Computed values

When orthorhombic ZrRuAuZn (Pmmm) (on the lattice of ZrRuRhZn) is calculated with rev-vdW-DF2, the electronic density of states near the Fermi level (within about 0.2 eV) is 0.747 states/eV per atom and the avg. Fermi velocity v_F is 3.310 10⁵ m/s. When rhombohedral Zr₂VMo₂ (R-3m) (on the lattice of Ti2VMo2) is calculated with HSE06, the electronic density of states near the Fermi level (within about 0.2 eV) is 0.759 states/eV per atom. When rock-salt InP (-2.25% uniaxial strain along [111], other dimensions held) is calculated with M06-SX, the electronic density of states near the Fermi level (within about 0.2 eV) is 0.359 states/eV per atom, the avg. Fermi velocity v_F is 8.637 10⁵ m/s, the energy difference ΔE with respect to the unstrained lattice is 5.301 meV/atom and the axial stress under uniaxial loading (tensile positive) is -3.216 GPa. We ran MS-B86bl on tetragonal ScPtPd₂ (P4/mmm) (at 10 GPa) and found that its electronic density of states near the Fermi level (within about 0.2 eV) is 0.736 states/eV per atom and its avg. Fermi velocity v_F is 3.685 10⁵ m/s. We ran r²SCAN on La2Pd2PBiO2 (P4mm) (at 10 GPa) and found that its electronic density of states near the Fermi level (within about 0.2 eV) is 0.396 states/eV per atom. We ran optB86b-vdW on TaTi3C2Si2 (Pmm2) and found that its electronic density of states near the Fermi level (within about 0.2 eV) is 0.594 states/eV per atom. We ran PBEsol+SOC on tetragonal MoFe₄ (I4/m) and found that its electronic density of states near the Fermi level (within about 0.2 eV) is 0.707 states/eV per atom, its maximum local spin moment is 2.219 μB and its maximum absolute local orbital moment is 0.057 μB. When trigonal Pb₄SiGe₃ (P3m1) (on the lattice of Sn4SiGe3) is calculated with PBEsol, the electronic density of states near the Fermi level (within about 0.2 eV) is 0.146 states/eV per atom. We ran LDA on orthorhombic Hf₂CuNi (Amm2) and found that its electronic density of states near the Fermi level (within about 0.2 eV) is 0.967 states/eV per atom and its avg. Fermi velocity v_F is 2.290 10⁵ m/s. We ran r²SCAN on YZrSnC (P-6m2) and found that its electronic density of states near the Fermi level (within about 0.2 eV) is 0.293 states/eV per atom. We ran HSE06 on GeSn (Pmma) and found that its electronic density of states near the Fermi level (within about 0.2 eV) is 0.034 states/eV per atom. We ran LAK on PdCoO₂ delafossite and found that its electronic density of states near the Fermi level (within about 0.2 eV) is 0.124 states/eV per atom. When tetragonal BaRuIrAs₂ (I-4m2) is calculated with HISS, the electronic density of states near the Fermi level (within about 0.2 eV) is 0.310 states/eV per atom. We ran r²SCAN+rVV10 on cubic Ir₇Al (Fm-3m) and found that its electronic density of states near the Fermi level (within about 0.2 eV) is 0.724 states/eV per atom. When orthorhombic BaSrCd₄In₂Ga₂ (Amm2) is calculated with PBEsol, the electronic density of states near the Fermi level (within about 0.2 eV) is 0.400 states/eV per atom, the isotropic shear modulus μ (Hill approximation) is 24.67 GPa, the modulus of elasticity (Hill average) is 63.20 GPa, the Poisson's ratio from the Hill-averaged bulk and shear moduli is 0.281, the polycrystalline P-wave velocity is 3.438 km/s and the transverse wave speed c_T in a polycrystalline solid is 1.898 km/s. When cubic CaMgAgLa (F-43m) is calculated with SOGGA, the electronic density of states near the Fermi level (within about 0.2 eV) is 0.761 states/eV per atom and the avg. Fermi velocity v_F is 3.487 10⁵ m/s.